First-principles data

Compound & Symmetry & System & Method & Remark & Result \\
\hline
MoW3Si8 & P2/m & +3% equibiaxial strain in (010), other strain components zero & PET-MAD-S 1.6 (machine-learned potential) & - & energy relative to the unstrained cell 37.43 meV/atom; mean in-plane stress, positive in tension 14.02 GPa \\
HfGeO4 & P2_1/m & - & DFT (PBE) & doubtful & hole mass (harmonic mean over directions) 3.106 m_e \\
delafossite CuScO2 & R-3m & - & DFT (PBEsol) & doubtful & birefringence (extraordinary less ordinary index) -0.165 \\
TaLuO4 & P-4m2 & - & HSE06@PBE & - & calculated band gap 4.6 eV \\